Calculated properties

compound; space group; system; functional; remark; result
3C-SiC; F-43m, no. 216; substitutional silver on the silicon site (Ag_{Si}), net spin 2 μB at charge -1 and 1 μB at charge -2; DFT-HSE06; "the spin is unsure; such values missed their lab check"; "relaxation energy (charge -1, from the geometry of charge -2) 0.26 eV; Huang Rhys factor (charge -1, from the geometry of charge -2) 4.0; effective phonon energy (charge -1, along the -1/-2 configuration coordinate) 53 meV; relaxation energy (charge -2, from the geometry of charge -1) 0.26 eV; Huang Rhys factor (charge -2, from the geometry of charge -1) 3.9; effective phonon energy (charge -2, along the -1/-2 configuration coordinate) 56 meV"
sapphire (Al2O3); -; substitutional arsenic on the oxygen site (As_{O}), net spin 1 μB at charge 0 and 0 μB at charge -1; DFT-r2SCAN; such values missed their lab check; "relaxation energy (charge 0, from the geometry of charge -1) 1.13 eV; Huang Rhys factor (charge 0, from the geometry of charge -1) 15; effective phonon energy (charge 0, along the 0/-1 configuration coordinate) 63 meV; relaxation energy (charge -1, from the geometry of charge 0) 1.16 eV; Huang Rhys factor (charge -1, from the geometry of charge 0) 16; effective phonon energy (charge -1, along the 0/-1 configuration coordinate) 64 meV"